First-principles data

Crystal  Symmetry  Theory  Volume [A^3/atom]
monoclinic B1 C3 Li1  Cm, monoclinic  r2SCAN  8.6